DFT results

## rhombohedral PuBi₃Tl₃S₈ (#166)
r²SCAN+rVV10 results
volume per atom: 28.1 Å^3/atom

## AuF2 (Cmce)
r²SCAN+rVV10 results
DOS effective mass m*_DOS (holes): 2.3 m_0
effective DOS N_v (T = 300 K): 8.5e+19 cm^-3
energy separation to the next valence band of the same spin: 1.09 eV